Calculated properties

At the PBEsol level, the fcc Ir(111)/N-terminated NaCl-type TaN(111) (7 atomic layers)/fcc Ir(111) stack (stack listed bottom to top, 4:3:4 surface unit cells, maximum strain 0.7%, twist between close-packed rows of successive crystals 30° then 30°, leads twinned) (remark: the same calculation in r2SCAN missed its lab check; an idealized interface; a lower structure may exist) shows a work of adhesion between the TaN and the upper Ir of 1.70 J/m^2. According to PBEsol, the bcc W(110) / fcc Rh(111) junction (listed from the bottom up, matched at 5:6 surface cells, strained by up to 1.9%, each crystal's close-packed rows turned from the last one's by 19°) (remark: the same calculation in r2SCAN missed its lab check; an idealized interface; a lower structure may exist) has a Wa for Rh over W of 5.49 J/m^2. According to RPBE, the interface between N-terminated rocksalt TiN(111) and fcc Cu(111) (bottom-to-top order, 9:13 surface-cell match, maximum strain 0.8%, 14° twist between close-packed rows of successive crystals) (remark: the same calculation in r2SCAN missed its lab check; an idealized interface) has an adhesion work Wa of Cu on underlying TiN of 0.97 J/m^2. According to RPBE, the fcc Rh(111) / L12 Al3Sc(111) junction (bottom-to-top order, 13:3 surface-cell match, maximum strain 1.7%, 16° twist between close-packed rows of successive crystals) (remark: the same calculation in r2SCAN missed its lab check; an idealized interface) has a W_adh, Al₃Sc on Rh of 3.47 J/m^2. According to r2SCAN, the fcc Rh(111) / 7 atomic planes of hcp Ru(0001) / fcc Rh(111) junction (listed from the bottom up, strained by up to 0.4%, close-packed rows parallel, the two leads twinned) (remark: this method missed its lab check; an idealized interface; it has moments that may be an artifact) has a Wad (Ru/upper Rh) of 5.09 J/m^2.